When the reaction Co(PF3)* + PF3(g) → Co(PF3)2* at the added Co atom (originally bonded to 3 Co) on Co(0001) (one adatom) (1.31 nm^2 surface supercell) is calculated with r²SCAN+rVV10 (remark: not checked against measurements; a state may be metastable), the reaction energy of the ligand's uptake is -1.62 eV.